Simulation summary

cubic UNi2Sn (110) surface, film 9.0 angstroms in thickness | DFT-LDA (remark: doubtful: it includes the strain energy of another functional's geometry) | surface energy γ: 1.71 J m⁻²
DyCo2Si2 (100) surface in I4/mmm, #139, film 7.7 angstroms in thickness | DFT (PBEsol) | surface energy γ: 2.30 J m⁻²
CsCo2P2 (101) surface in I4/mmm, #139, film 14.1 angstroms in thickness | SevenNet-0 (machine-learned potential) | surface energy γ: 0.63 J m⁻²
SrPtAuSn2 in P4/nmm, (100) surface, 9.4 Å film | r2SCAN meta-GGA | surface energy γ: 0.78 J m⁻²
La3Te2S in P-3m1, (10-10) surface, 11.2 Å film | HSE06 hybrid DFT (remark: doubtful: it includes the strain energy of another functional's geometry) | surface energy γ: 0.95 J m⁻²
GaAl3As3Sb (11-20) surface in P3m1, #156, film 8.2 angstroms in thickness | HISS (remark: doubtful: it includes the strain energy of another functional's geometry) | surface energy γ: 0.65 J m⁻²
Ti5Zn4Al (110) surface in P4/mmm, #123, film 7.9 angstroms in thickness | PET-OMat-S (machine-learned potential) | surface energy γ: 1.59 J m⁻²
CaMgAgGa (110) surface in F-43m, #216, film 12.2 angstroms in thickness | DFT (PBEsol) | surface energy γ: 0.78 J m⁻²
Ba5Mg4In4 (101) surface in C2/m, #12, film 14.1 angstroms in thickness | r²SCAN+SOC (remark: doubtful: it includes the strain energy of another functional's geometry) | surface energy γ: 0.57 J m⁻²
Pd6CuAs (100) surface in I4/mmm, #139, film 8.1 angstroms in thickness | r2SCAN meta-GGA | surface energy γ: 1.39 J m⁻²
V5Pd (100) surface in C2/m, #12, film 8.9 angstroms in thickness | r2SCAN meta-GGA | surface energy γ: 3.12 J m⁻²
ytterbium dibromide (010) surface in Pbca, #61, film 13.5 angstroms in thickness | MACE-MPA-0 (machine-learned potential) | surface energy γ: 0.33 J m⁻²